Calculated properties

r2SCAN predicts that oxygen-site nitrogen (NO) (site 3 of 3) in KFeTi<sub>2</sub>O<sub>6</sub> in C2/c (sublattice concentration 1/24) (remark: not the ground state) has a substitution energy of 4.76 eV.

PBEsol predicts that osbornite (titanium mononitride) has a density of states within about 0.4 eV of the Fermi level of 0.401 states/eV per atom, a shear modulus (Hill average) of 198.6 GPa, a Young's modulus (Hill average) of 488.2 GPa, an elastic constant C11 of 634.8 GPa, an elastic constant C12 of 133.2 GPa and an elastic constant C44 of 169.8 GPa. Experimentally, it has a shear modulus of 176.2 GPa, a Young's modulus of 345 GPa, a C11 of 625 GPa (cubic), a C12 of 171 GPa (cubic) and a C44 of 163 GPa (cubic).

GW (G0W0 from HSE06) gives Li2MgZrS4 in P2/m a calculated band gap of 2.35 eV.

r2SCAN gives bismuth-site germanium (GeBi) (site 2 of 4) in SrLa<sub>2</sub>Bi<sub>9</sub> in P4/mmm (sublattice concentration 1/18) a density of states within about 0.4 eV of the Fermi level of 0.528 states/eV per atom.

r2SCAN+SOC gives a neutral Ge vacancy (site 2 of 3) in Ti4Nb4Si5Ge3 in Pm (32-atom cell) a density of states within about 0.4 eV of the Fermi level of 0.599 states/eV per atom.

r2SCAN gives Sb substituting for Te in Ba2OTe in P4/nmm (25% Sb) a net spin moment of the cell of 1 μB and a largest spin moment on one atom of 0.284 μB.

HSE06 predicts that oxygen-site selenium (SeO) (site 3 of 4) in Be<sub>2</sub>La<sub>2</sub>O<sub>5</sub> in C2/c (sublattice concentration 1/20) has a lattice constant a of 7.664 Å, a lattice constant b of 7.379 Å, a lattice constant c of 7.760 Å, a mean distance from the doped site to its 2 nearest neighbours of 2.223 Å and a change in volume per atom of 7.367 %.

LDA predicts that gallium-site tin (SnGa) (site 1 of 3) in Y<sub>2</sub>Cu<sub>3</sub>InGa<sub>4</sub> in C222 (sublattice concentration 1/12) (remark: doubtful: it includes the strain energy of another functional's geometry) has a substitution energy of 0.39 eV.

HSE06 predicts that Se substituting for Sb (site 3 of 4) in InAl5As2Sb4 in P3m1 (1 in 12) has a calculated widest gap near the Fermi level of 0.536 eV and a calculated gap between filled and empty levels of 0.000 eV.

r2SCAN predicts that a neutral Cu vacancy in a sheet of CuI (36-atom cell) has a height between the outermost atoms of 3.825 Å, a mean outward shift of the defect site's first shell of neighbours of -0.029 Å and a largest shift of a host atom of 0.177 Å.

PBEsol gives tantalum-site titanium (TiTa) in TaNbMnB<sub>4</sub> in Imm2 (sublattice concentration 1/5) a density of states within about 0.4 eV of the Fermi level of 0.345 states/eV per atom, a spin polarisation near the Fermi level of 8.94 %, a net spin moment of the cell of 10.54 μB and a largest spin moment on one atom of 2.014 μB.

PBEsol predicts that MnTe<sub>4</sub> in P4/mcc (remark: not the ground state; doubtful) has a mean distance to the nearest neighbour of 2.797 Å and a lattice constant c of 6.812 Å.

PBEsol gives Fe<sub>3</sub>Co<sub>3</sub>Pt<sub>2</sub> in Fmmm a volume of 12.0 Å³ per atom.

r2SCAN gives Rh<sub>4</sub>Ni in I4/m a formation energy of 0.04 eV per atom.

LDA predicts that a neutral Pt interstitial in Y6PtIn2 in P-62m (27-atom cell) has a density of states within about 0.4 eV of the Fermi level of 1.206 states/eV per atom.

PBEsol gives a neutral Au vacancy (next to 6 Au, 2 Ga and 4 Y) in Y3Au7Ga4 in P-1 (28-atom cell) (remark: doubtful: a label or description may not fit the structure that was computed) a density of states within about 0.4 eV of the Fermi level of 0.461 states/eV per atom.